Simulation summary

compound & symmetry & case & functional & remark & result \\
\hline
Li$_2$RbCsBr$_2$Cl$_2$ & Amm2, #38 & - & HSE & - & maximum phonon frequency at Γ (simulation cell) 340.2 cm^-1 \\
ZrCs$_2$Br$_6$ & P-3m1, #164 & - & rMGGAC & doubtful & CBM effective mass 2.46 m₀ \\
Al4PAs3 & Amm2 & - & GGA-PBEsol & - & harmonic mean of the directional hole effective masses 0.256 m₀; Voigt–Reuss–Hill shear modulus 41.07 GPa; isotropic Young's modulus in the Voigt–Reuss–Hill (VRH) scheme 104.3 GPa; Voigt-Reuss-Hill Poisson ratio ν$_{VRH}$ 0.270; hardness (Vickers, empirical estimate) 6.201 GPa \\
Ag$_3$ZrSc$_2$ & P4/mmm, #123 & - & r²SCAN & - & average volume per atom 19.9 Å^3/atom \\
Au$_2$BaSiO$_3$Se & P1, #1 & - & GGA-PBEsol & - & harmonic mean of the directional hole effective masses 0.619 m₀; Voigt–Reuss–Hill shear modulus 14.12 GPa; isotropic Young's modulus in the Voigt–Reuss–Hill (VRH) scheme 37.74 GPa; Voigt-Reuss-Hill Poisson ratio ν$_{VRH}$ 0.337; polycrystalline P-wave velocity 2.772 km s⁻¹ \\
AgSc$_2$Cd & P4/mmm, #123 & in the CdY$_2$Ag lattice & r²SCAN & - & lowest optical phonon frequency at Γ (imaginary shown as negative) 54.64 cm^-1 \\
V$_4$B$_2$SnGe & P-6m2, #187 & - & r²SCAN & - & formation energy from the elements -0.34 eV/atom \\
MgCuAl & Cmcm & - & optB88-vdW & - & near-Fermi-level density of states (DOS, window half-width ≈ 0.2 eV) 0.269 states/eV per atom \\
Be$_2$Si$_2$P$_3$As & C2, #5 & - & mTASK & - & theoretical smallest direct gap 2.058 eV \\
MoAg & P21/m & - & HSE & doubtful & average Fermi velocity 5.977 10⁵ m/s \\
NiPdGe & P4/nmm, #129 & - & BEEF-vdW & - & average volume per atom 14.1 Å^3/atom \\
AgPdSrBa & Amm2, #38 & biaxially strained by +2% in the (001) plane, cell otherwise fixed & HSE & - & lowest optical phonon frequency at Γ (imaginary shown as negative) 55.09 cm^-1 \\
Cs$_4$H$_4$TeS$_3$ & Cm, #8 & in the Rb$_4$H$_4$TeS$_3$ lattice & HSE & without LO-TO splitting & maximum zone-center phonon frequency (no LO-TO splitting) 4285 cm^-1 \\
RbCl$_2$F & P4/mmm, #123 & uniaxial ε_[100] = +1%, ε$_⊥$ = 0 & vdW-DF-C09 & - & theoretical smallest direct gap 2.053 eV \\
PtSr$_2$Se & P4/mmm, #123 & - & GGA-PBEsol & doubtful: two programs disagree under PBEsol & CBM effective mass 0.17 m₀ \\
1T-HfS2 & P-3m1 & +1.5% biaxial strain in the (0001) plane & r2SCAN+D3(BJ) & - & lowest optical phonon frequency at Γ (imaginary shown as negative) 154.6 cm^-1; direction-averaged lattice contribution to the thermal conductivity at 300 K 12.11 W/(m K); lattice contribution to the thermal conductivity normal to the c axis at 300 K 16.88 W/(m K); κ$_L$ along the c axis at 300 K 2.571 W/(m K); κ$_l$,avg (300 K, no isotope scattering) 12.19 W/(m K) \\
K2RbSc3S6 & Cm & - & r²SCAN & - & harmonic mean of the directional hole effective masses 0.617 m₀ \\
SnCu$_2$Ca & R-3m, #166 & in the CaPd$_2$Sn lattice & PET-MAD-S 1.6 (machine-learned potential) & - & lowest optical phonon frequency at Γ (imaginary shown as negative) 32.30 cm^-1 \\
Ni$_3$Rh$_5$Ir & P31m, #157 & in the Co$_5$IrNi$_3$ lattice & PBEsol+DMFT & - & largest local d moment surviving at long times in the paramagnet 0.167 μ_B; max. d-shell μ$_{inst}$ 1.267 μ_B; quasiparticle mass renormalization 1.367 \\
Au$_3$Sr$_2$Ge & R-3m, #166 & -1.5% isotropic strain within the (0001) plane & MACE-MPA-0 (machine-learned potential) & - & strain-induced change in total energy 2.077 meV/atom; mean in-plane stress (negative in compression) -0.956 GPa \\
IrNi$_3$La$_4$ & Pm, #6 & - & GGA-PBEsol & - & K$_0$ 38 GPa \\
InScMgSi & Pmmm, #47 & - & HSE12s & - & average volume per atom 19.6 Å^3/atom \\
ZrMo$_4$N$_4$ & I4/m, #87 & - & SevenNet-l3i5 (machine-learned potential) & - & average volume per atom 11.5 Å^3/atom \\
MoV$_2$Si$_2$ & P4/mbm, #127 & - & DFT-LDA & doubtful: the average over energy may be far from the value at the Fermi level itself, and can even change the other way & near-Fermi-level density of states (DOS, window half-width ≈ 0.2 eV) 0.876 states/eV per atom \\